Calculated properties

splitting of a free RuH2F2 molecule into neutral RuH2F and F fragments
functional: CCSD(T)//ωB97X-D3(BJ)
remark: not checked against measurements; a species has a lower, rearranged form
0 K bond dissociation energy: 4.91 eV

gas-phase dissociation TiEtCl3 → TiEtCl2 + Cl
functional: CCSD(T)//ωB97X-D3(BJ)
remark: not checked against measurements; some of this molecule's thresholds have a large triples correction
0 K bond dissociation energy: 4.36 eV

the gas-phase dissociation WO2H(OiPr) → W(O)H(OiPr) + O
functional: B2GP-PLYP-D3(BJ)//ωB97X-D3(BJ)
remark: not checked against measurements
0 K bond dissociation energy: 7.66 eV

gas-phase dissociation MgH(NMe2) → MgH + NMe2
functional: PBE0-D3(BJ)//ωB97X-D3(BJ)
remark: not checked against measurements
0 K bond dissociation energy: 2.69 eV

gas-phase dissociation Si(allyl)F3 → SiF3 + allyl
functional: r2SCAN-D4//ωB97X-D3(BJ)
remark: not checked against measurements
0 K bond dissociation energy: 3.22 eV

the gas-phase dissociation InF2I → InF2 + I
functional: CCSD(T)//ωB97X-D3(BJ)
remark: not checked against measurements
0 K bond dissociation energy: 2.59 eV

splitting of a free AlHBr molecule into neutral AlH and Br fragments
functional: CCSD(T)//ωB97X-D3(BJ)
remark: not checked against measurements
0 K bond dissociation energy: 2.91 eV

gas-phase dissociation Me2SO2 → CH3SO2CH2 + H, parent molecule: dimethyl sulfone
functional: PBE0-D3(BJ)//ωB97X-D3(BJ)
remark: not checked against measurements
0 K bond dissociation energy: 4.30 eV

the gas-phase dissociation GaCl3(thf) → GaCl3 + THF, thf: tetrahydrofuran
functional: PBE0-D3(BJ)//ωB97X-D3(BJ)
remark: not checked against measurements
0 K bond dissociation energy: 1.15 eV

gas-phase dissociation nPrCHO → CH3CH2CHCHO + H, parent molecule: butanal
functional: r2SCAN-D4//ωB97X-D3(BJ)
remark: not checked against measurements
0 K bond dissociation energy: 3.55 eV

gas-phase dissociation MoCl4(OMe) → MoCl3(OMe) + Cl
functional: ωB97M-V//ωB97X-D3(BJ)
remark: not checked against measurements
0 K bond dissociation energy: 2.23 eV

dissociation of gaseous Mo(OH)4 into Mo(OH)3 and OH
functional: r2SCAN-D4//ωB97X-D3(BJ)
remark: not checked against measurements
0 K bond dissociation energy: 3.67 eV

gas-phase dissociation AlH2(NEt2) → AlH2 + NEt2
functional: ωB97M-V//ωB97X-D3(BJ)
remark: not checked against measurements
0 K bond dissociation energy: 4.05 eV

splitting of a free RuH(CO)2 molecule into neutral Ru(CO)2 and H fragments
functional: B2GP-PLYP-D3(BJ)//ωB97X-D3(BJ)
remark: not checked against measurements
0 K bond dissociation energy: 2.35 eV

gas-phase fragmentation of Mg(OH) into atomic magnesium and OH
functional: CCSD(T)//ωB97X-D3(BJ)
remark: not checked against measurements
0 K bond dissociation energy: 3.11 eV

splitting of a free AlH3(NH3) molecule into neutral AlH2(NH3) and H fragments
functional: r2SCAN-D4//ωB97X-D3(BJ)
remark: not checked against measurements
0 K bond dissociation energy: 3.56 eV